DFT results

## amorphous InGaZnO4 of low density (5.24 g/cm³), O atom (of those within 4 Å) whose 1s level changes most at an O vacancy (charge 0)
HSE06 on r²SCAN geometries results
remark: such values missed their lab check; a learned potential made the glass; some sites aren't minima in HSE06; some sites include a lasting rearrangement of the glass
unsigned ¹⁷O QCC (C_Q), avg. of 33 sites: 4.27 MHz
smallest absolute ¹⁷O NQCC (C_Q) of 33 oxygen sites: 1.13 MHz
maximum absolute nuclear quadrupole coupling constant C_Q of oxygen-17 among 33 sites: 6.33 MHz
1σ dispersion in the magnitude of C_Q (e²qQ/h) for ¹⁷O over 33 sites: 1.56 MHz